First-principles data

compound & system & method & remark & quadrupole coupling C_Q of ¹⁷O [MHz] \\
\hline
amorphous InGaZnO4 & O atom (bonded to 2 Ga and 2 Zn; 2.80 Å from the defect) at an O vacancy holding one H (charge +1; as H on metal; the missing O was bonded to 1 In, 1 Ga and 2 Zn; nearest metals Zn at 2.1 Å, Ga at 2.1 Å, In at 2.1 Å, Zn at 2.3 Å and Zn at 3.3 Å) & LAK on r2SCAN geometries & such values missed their lab check; a learned potential made the glass & -2.82 \\